First-principles data

formula & symmetry & case & theory & remark & result \\
\hline
cyclo[CH₂CHCHCHCHCH] on Ru(101̄5) at a preadsorbed O coverage of 11.8 nm⁻² & - & 1.35 nm² surface supercell & r2SCAN+rVV10//rev-vdW-DF2 & the same calculation in rev-vdW-DF2 missed its lab check on clean surfaces; an adsorbed state may be short-lived; the search may have missed a lower arrangement of the layer & formation energy (against CH4(g) and H2(g)) 6.66 eV; change in adsorption energy from the clean surface (positive if weaker) 2.44 eV \\
2H-MoSe₂ (P63/mmc) with a substitutional Br_Se density of 3.2×10²⁰ cm⁻³ (1% of the Se sublattice) & - & bulk layered material, ordered neutral dopants, lattice constants fixed at pristine r2SCAN+rVV10 values, SOC neglected & r2SCAN on r2SCAN+rVV10 geometries & the same calculation in HSE06 missed its lab check & calculated change in the band gap (undoped host with as many electrons in jellium) -0.001 eV \\
hafnium dioxide & - & knocked-on oxygen atom, monoclinic baddeleyite, a < b < c, β = 99°, PKA coordinated by 3 Hf, 192-atom supercell at 0 K, recoil direction about 3° from [010] and 40° from the direction to a bonded neighbor, impact parameter 1.2 Å to the O atom 2.5 Å ahead, single trajectory at a PKA energy of 22.6 eV & r2SCAN molecular dynamics & - & potential energy over the perfect crystal's (at 2.73 fs) 1.76 eV; potential energy over the perfect crystal's (at 4.1 fs) 3.92 eV; potential energy over the perfect crystal's (at 5.5 fs) 6.25 eV; potential energy over the perfect crystal's (at 8.56 fs) 7.56 eV; potential energy over the perfect crystal's (at 12.8 fs) 7.68 eV; potential energy over the perfect crystal's (at 19.09 fs) 10.14 eV \\
bare Cu(100) & - & ordered monolayer of the alcohol C8H18O (R-OH → RO* + ½ H2, R = octyl) & rev-vdW-DF2 & not checked against measurements; a small difference, which magnifies errors & reaction energy per added molecule (on going from 3.94 to 4.51 per nm², negative if favourable) -1.2 eV; reaction energy per added molecule (on going from 4.51 to 5.26 per nm², negative if favourable) -1.0 eV \\
alpha-quartz silicon dioxide & P3₂21, No. 154 & S–Mg complex (S_O–Mg_Si), charge +1, spin 1/2, about C1 symmetry, nucleus: Si with 3 O at 1.59 to 1.61 Å and 1 S at 2.32 Å, 2.32 Å from the atom with the most spin & r2SCAN on HSE06 geometries & this charge is never the stable one & net spin on the atom (in its Voronoi cell) 0.003 electrons \\
(0001)-oriented β-Si₃N₄ with 6.0 NH₂ and 6.0 NH surface species per nm² & - & band of the bend of NH bonded to two Si (the 3rd highest in wavenumber of 3 such; one mode per cell) at the reacting site after the step N-HfCl3* + NH3 → N-HfCl2(NH2)* + HCl (earlier: HfCl4 binds at N-H and loses Cl as HCl), 1.5 nm² supercell & r2SCAN+rVV10 & such values missed their lab check in r2SCAN+rVV10; the product may have lower forms; less sure, as it couples to atoms that were held & harmonic wavenumber 709 cm-1; harmonic wavenumber with D in place of H 507 cm-1 \\
monoclinic YAl₃N₄ & Cm, No. 8 & substitutional Rh on the Y site (Rh_Y), alloy with ordered site occupancies & HSE06 & - & zero phonon line (electron capture at charge +1) 2.02 eV; relaxation energy (electron capture at charge +1) 0.60 eV; mean phonon energy (electron capture at charge +1) 81 meV; lower bound on the Huang Rhys factor (electron capture at charge +1) 7.3; classical barrier to nonradiative capture (electron capture at charge +1) 0.86 eV; emission peak if radiative (electron capture at charge +1) 1.43 eV \\
reaction Rh(MeCp)(chd)* + O* → Rh(chd)* + cyclo[C(CH3)(O)CHCHCHCH]* on Rh(211) precovered with 7.9 O per nm² & - & 1.78 nm² cell, chd: 1,3-cyclohexadiene & rev-vdW-DF2 & the barrier may be too high, as the path starts above the reactants' lowest state; the layer rearranges into a higher form than its reference, and a lower one may exist; the barrier may be too low, as DFT didn't follow the whole path; DFT didn't follow the whole path & Rh-C distance in the transition state (breaking bond) 2.19 Å; C-O distance in the transition state (forming bond) 2.14 Å; magnitude of the transition state's imaginary frequency (rigid slab) 275 cm-1; net Bader charge on the adsorbate in the transition state -0.12 e; zero-point correction to the forward barrier 0.02 eV \\
α-aluminium oxide & - & substitutional C on the O site (C_O), defect charge -1, spin magnetic moment 1 μ_B & PBEsol (partly with r2SCAN force constants) + T-matrix & not checked against measurements; the defect's scattering is probably a little low; a charged defect's resonance can depend on the cell's size; leaves out scattering by the defect's spin or reorientation & lowest resonant phonon-scattering frequency (sharp or broad, from the scattering phase shifts) 10 THz \\
the gas-phase protolysis SiHClI2 + HCl → SiCl2I2 + H2 & - & - & ωB97M-V//ωB97X-D3(BJ) & - & reaction enthalpy at 298 K -74.5 kJ/mol; Gibbs energy of reaction at 100 °C and 1 bar -61.8 kJ/mol; Gibbs energy of reaction at 200 °C and 1 bar -58.7 kJ/mol; Gibbs energy of reaction at 300 °C and 1 bar -55.7 kJ/mol; Gibbs energy of reaction at 400 °C and 1 bar -52.9 kJ/mol \\
a-In–Ga–Zn–O with cation ratio In:Ga:Zn = 3:1:1 & - & O atom (bonded to 3 In and 1 Ga; 2.88 Å from the defect) at interstitial H (charge -1; as H on metal; nearest metals Ga at 1.8 Å, In at 1.9 Å, Zn at 3.0 Å, In at 3.4 Å and In at 3.4 Å) & r2SCAN & not checked against measurements; a learned potential made the glass; usually not the lowest form at this charge; without the cell's charged background, about 0.2 eV higher per unit of positive charge; with the core hole its sign may differ & initial-state O 1s binding-energy shift (relative to its element's mean in the defect-free film) 0.03 eV; initial-state O 1s binding-energy shift (relative to the same atom without the defect) -0.16 eV \\
tetragonal dimolybdenum nitride & I4₁/amd, No. 141 & Sb diffusing interstitially & optB86b-vdW on r2SCAN geometries & not checked against measurements; the host's order may not be its lowest; the perfect host can distort, which makes this less sure & migration barrier (in all three dimensions) 1.71 eV; solution energy at the highest saddle (against bulk Sb) 8.78 eV \\
interstitial C near the interface of SiO2 on the polar faces of 4H-SiC & - & 4.5 Å into the amorphous SiO2 from interface 2, the C face, (000-1), of 4H-SiC against SiO2, bonded to 1 O + 1 Si at charge +2, bonded to 1 O + 2 Si at charge -2 & TASK & one site in one model; includes a wider rearrangement of the stack; its rebonding leaves an atom further out short of a bond; involves a charge that breaks a bond of the interface's own; not converged with the cell's size; the same calculation in HSE06 missed its lab check & effective correlation energy U (charge 0) 2.18 eV; effective correlation energy U (charge -1) 0.89 eV \\
Hf & P63/mmc & interstitial F at the I2 stacking fault on (0001) & r2SCAN & not checked against measurements & segregation energy (on the lowest site in the fault, negative if bound) -0.161 eV \\
gaseous Nb(O)HEt2 & - & name: diethylhydridooxoniobium & binary-encounter-Bethe (BEB) theory on Hartree-Fock orbitals with an ωB97M-V threshold & not checked against measurements & peak total electron-impact ionization cross section 17.0 Å²; electron energy at the peak of the ionization cross section 76 eV \\
Hf/o-ZrO₂/Hf stack in short circuit ((001)-oriented Pca2_1 film, (0001)-oriented metal) & - & t = 8 cation layers, hcp Hf strained to film, monodomain, abrupt interfaces, P = 0 for cubic fluorite & RPBE on r2SCAN+rVV10 geometries & the same calculation in r2SCAN+rVV10 missed its lab check; includes any change in the interface's bonding & change in the electron barrier on polarization switching (pointing away from the electrode minus toward it) 0.16 eV \\
surface reaction Cp(ads) → CHCHCHCHCH(ads) on Ir(100) & - & - & optB88-vdW//rev-vdW-DF2 & not checked against measurements & reaction energy (each species adsorbed separately) 0.36 eV \\
CH₂ on the (110) surface of molybdenum precovered with 1.7 C₆H₆ species per nm² & - & 1.75 nm² surface supercell & optB88-vdW//rev-vdW-DF2 & the same calculation in rev-vdW-DF2 missed its lab check on clean surfaces; the clean surface's cell may differ in width & change in adsorption energy from the clean surface (positive if weaker) -0.04 eV \\
hydroxylated h-La₂O₃(0001) slab carrying 10.0 OH groups per nm² & - & band of the Hf-O stretch of OH bonded to Hf and La (one mode per cell) at the reacting site after the step O-H* + O-HfCl3* → (O)2HfCl2* + HCl (earlier: HfCl4 binds at O-H and loses Cl as HCl), 1.2 nm² supercell & rev-vdW-DF2 & not checked against measurements; one of several forms of this termination; the product may have lower forms & infrared intensity (per cell, field normal to the surface) 7.7 km/mol \\
SiC & P63mc & B on Si's site at the Si core of the basal 90° Shockley partial, 4H polytype, Burgers vector 1/3⟨1-100⟩, line along ⟨11-20⟩, glide plane (0001), core structure: glide set, with the single-period reconstruction, one defect per 12.3 Å of line & HSE06 on r2SCAN geometries & the same calculation in r2SCAN missed its lab check in Si & binding energy to the dislocation (positive if they attract, Fermi level 0.76 eV above the valence band) 2.77 eV; binding energy to the dislocation (positive if they attract, Fermi level 2.61 eV above the valence band) 0.82 eV \\
product complex of the gas-phase oxygen transfer Ir(hfac)(CO)2 + N2O → IrO(hfac)(CO)2 + N2 & - & singlet; hfac: hexafluoroacetylacetonate & ωB97X-D3(BJ) & spin-contaminated & N-O distance (bond that the reaction breaks) 3.32 Å; N-O Mayer bond order (bond that the reaction breaks) 0.00; Ir-O distance (bond that the reaction forms) 1.96 Å; Ir-O Mayer bond order (bond that the reaction forms) 1.01 \\
cubic carbon & Fd3̄m, No. 227 & S–S complex (S_C–S_C), charge -2, atom: S with 5 C at 1.79 to 1.94 Å and 1 S at 2.34 Å, part of the defect & PBEsol ΔSCF on r2SCAN geometries & such values missed their lab check, which had only other elements; one k-point can split like atoms by about 0.3 eV & core-level S 2p binding-energy shift (relative to S on C's site at charge +2) -6.66 eV \\
amorphous phase of InGaZnO₄ (3 K/ps quench) & - & O atom (bonded to 1 In and 3 Zn; 3.88 Å from the defect) at interstitial H (charge -1; as H on metal; nearest metals Ga at 1.8 Å, In at 1.9 Å, Ga at 2.6 Å, In at 2.8 Å and Zn at 3.5 Å) & r2SCAN & such values missed their lab check; a learned potential made the glass; usually not the lowest form at this charge; includes a lasting rearrangement of the glass & quadrupole coupling C_Q of ¹⁷O 1.33 MHz; field-gradient asymmetry η 0.50 \\
surface reaction Ta(CH₃)₃Cl₂* → Ta(CH₂)(CH₃)₂Cl₂* + H* on aluminum-terminated Al₃Ta(110) precovered with 7.2 CH₃/nm² & - & 1.4 nm² surface supercell & r2SCAN+rVV10//rev-vdW-DF2 & the same calculation in rev-vdW-DF2 missed its lab check on clean surfaces' barriers; the layer has a lower arrangement that the search missed; a lower path may have been missed & activation barrier from the adsorbed reactant 1.77 eV; energy of the transition state relative to the gas-phase reactant 1.31 eV \\
zinc-blende boron nitride & - & Mg–C complex (Mg_B–C_N), charge -1, C3v symmetry, atom: the defect's C, with 3 B and 1 Mg as neighbours & r2SCAN & - & single-atom (Einstein) wavenumber (stiffest axis, with all other atoms held) 1005 cm-1; single-atom (Einstein) wavenumber (middle axis, with all other atoms held) 992 cm-1; single-atom (Einstein) wavenumber (softest axis, with all other atoms held) 942 cm-1 \\
ZrO₂ in space group Pca2₁ (No. 29) & - & (101) orientation, -2% biaxial strain, uniform P reversal, +P → tetragonal → -P & HSE06 on r2SCAN+rVV10 geometries & - & calculated band gap (at the transition state) 6.0 eV \\
O vacancy with 2 H atoms added near the interface between Al₂O₃ and In₀.₅Ga₀.₅As(110) & - & interface 1: top In₀.₅Ga₀.₅As(110) face/a-Al₂O₃, site 0.3 Å into the Al₂O₃ & HSE06 & one site in one model; one charge is only metastable; the glass itself may hold the carrier; includes a wider rearrangement of the stack; this method missed its lab check & transition level above valence band of In0.5Ga0.5As (+2/0) 1.00 eV \\
structurally amorphous Ti₆₀Si₁₅C₂₅ & - & melt-and-quench structure, atoms held fixed & LDA + Kubo-Greenwood on PBEsol geometries & the same calculation in r2SCAN missed its lab check on glasses; some light atoms bonded to each other; a learned potential made the glass & residual resistivity 211 μΩ cm \\
cubic niobium(IV) carbide & Fm3̄m, No. 225 & substitutional Zn on the C site (Zn_C) & r2SCAN & - & Bader charge of Zn -0.73 e; magnetic moment of Zn 0 μB; relaxation volume 9.7 Å³; shortest Zn-Nb distance 2.44 Å \\
H-terminated Si(111) & - & reaction GeCl2(g) + H* → GeHCl2* (insertion in a surface bond) at a surface Si atom, surface cell area 1.15 nm² & r2SCAN+rVV10 & not checked against measurements & adsorption energy before reaction (negative if bound) -0.42 eV; reaction energy (from the separated reactants to the product) -0.97 eV \\
the aqueous cleavage of the Si-Si bond of SiF3-SiH2OH (a cluster model of silicon) by OH⁻ & - & 3 further explicit waters, etchant at 1 mol/L, associative path & B3LYP-D4/C-PCM & this method missed its lab check & Gibbs energy rise at 25 °C (between the two points that set ωB97M-V's barrier) 108.1 kJ/mol \\
non-crystalline In-Zn oxide of metal composition In:Zn = 1:1 & - & O atom (bonded to 2 In and 2 Zn; to 1 In and 2 Zn without the defect; 2.65 Å from the defect) at interstitial H (charge -1; as H on metal; nearest metals Zn at 1.6 Å, In at 2.0 Å, In at 2.7 Å, Zn at 2.7 Å and Zn at 2.8 Å) & r2SCAN & such values missed their lab check; a learned potential made the glass; usually not the lowest form at this charge; includes a lasting rearrangement of the glass & quadrupole coupling C_Q of ¹⁷O 2.62 MHz; field-gradient asymmetry η 0.81 \\